Sr2V3O9 in Cc / r2SCAN+U and HSE06 / static k value: 13.4
trigonal As2SrZn2 in P-3m1 / r2SCAN / static k value: 18.2
triclinic MgMo3S4 in P-1 / r2SCAN / static k value: 19.2
Al5Sb3Te3 in Pmm2 / r2SCAN and r2SCAN+rVV10 / static k value: 10.4
BaV3O8 in P21/m / PBEsol+U / static k value: 17.4
trigonal CaHfO6Te in P-31c / r2SCAN / static k value: 11.1
B-type AlO9P3 in P21/c / r2SCAN / static k value: 4.3
triclinic CuGe4Ho2O12 in P-1 / r2SCAN and HSE06 / static k value: 8.2
DyAsO4 in I41/amd / r2SCAN / static k value: 9.2
hexagonal C3Ca3Se in P-6m2 / r2SCAN / static k value: 15.6
Lu3AlO6 in R-3 / r2SCAN / static k value: 11.4
SrB12H12 in P31c / r2SCAN / static k value: 4.7
hexagonal I6OSr4 in P63mc / r2SCAN and r2SCAN+rVV10 / static k value: 9.0
tetragonal Bi3Ca5F in I4/mcm / r2SCAN and r2SCAN+rVV10 / static k value: 23.6
orthorhombic ISbSe in Pnma / r2SCAN and r2SCAN+rVV10 / static k value: 62.3
rhombohedral Bi3LuO6 in R-3 / r2SCAN / static k value: 33.9